DFT (r2SCAN) gives Cr migration by the vacancy mechanism in TaN (P-62m) (on Ta's site, paired with a vacancy of Ta) a Q_B(Cr, TS) from Bader charge analysis of 1.32 e, a Cr magnetic moment at the saddle point of 2.76 μB, a saddle-point relaxation volume of -0.9 Å³ and a shortest Cr–N separation in the transition-state geometry of 1.98 angstrom.
DFT (r2SCAN) predicts that Cr diffusing by the vacancy mechanism in orthorhombic RhSi (rhodium monosilicide) (Pnma, orthorhombic) (on Rh's site, paired with a vacancy of Rh, axes b < a < c) has a Q_B(Cr, TS) from Bader charge analysis of 0.73 e, a Cr magnetic moment at the saddle point of 2.45 μB, a saddle-point relaxation volume of 1.8 Å³, a shortest Cr–Si separation in the transition-state geometry of 2.42 angstrom and a shortest Cr–Rh separation in the transition-state geometry of 2.84 angstrom.
DFT (r2SCAN) predicts that Cr diffusing by the vacancy mechanism in cubic RhAl (rhodium aluminide) (Pm3̄m, cubic) (on Rh's site, paired with a vacancy of Rh) has a Bader charge of Cr in the lowest-energy configuration of 0.16 e, a m_Cr, lowest-energy state of 2.96 μB, a relaxation volume in the lowest-energy state of -2.3 Å³, a shortest Cr-Al distance in the lowest-energy state of 2.62 angstrom and a shortest Cr-Rh distance in the lowest-energy state of 2.93 angstrom.
DFT (r2SCAN) gives Cr diffusing by the vacancy mechanism in hexagonal HfB₂ (hafnium diboride) (P6/mmm, hexagonal) (on Hf's site, paired with a vacancy of Hf) a Bader charge of Cr in the lowest-energy configuration of 1.09 e, a m_Cr, lowest-energy state of 2.20 μB, a relaxation volume in the lowest-energy state of -7.9 Å³, a shortest Cr-B distance in the lowest-energy state of 2.43 angstrom and a shortest Cr-Hf distance in the lowest-energy state of 3.07 angstrom.
DFT (r2SCAN) predicts that Cr diffusing by the vacancy mechanism in cubic RuSi (ruthenium monosilicide) (Pm3̄m, cubic) (on Si's site, paired with a vacancy of Si) has a Q_B(Cr, TS) from Bader charge analysis of 0.82 e, a Cr magnetic moment at the saddle point of 3.12 μB, a saddle-point relaxation volume of 3.1 Å³ and a shortest Cr–Ru separation in the transition-state geometry of 2.34 angstrom.